Simulation summary

According to DFT-HSE06, In at the Hf position paired with S at the O position in monoclinic hafnia (space group P21/c) (charge 0, spin 1/2, on the O site with 3 Hf at a mean 2.08 Å, about C1 symmetry, nucleus: Hf with 6 O at 2.07 to 2.19 Å and 1 S at 2.46 Å, 2.46 Å from the atom with the most spin) (remark: this charge is never the stable one; the isotropic part lacks core polarization) has a hafnium-177 hyperfine interaction tensor eigenvalue closest to zero of -11.7 MHz, a ¹⁷⁷Hf principal hyperfine coupling constant (middle by magnitude) of -12.1 MHz and a principal component of A(¹⁷⁷Hf) with the largest absolute value of -13.7 MHz.